[optPBE-vdW] Ge5Si2C (space group Cmm2), neutral carbon vacancy, 32 atoms/cell (remark: doubtful: a label or description may not fit the structure that was computed): electronic DOS in a window of about ±0.4 eV centered on the Fermi energy = 0.198 states/eV per atom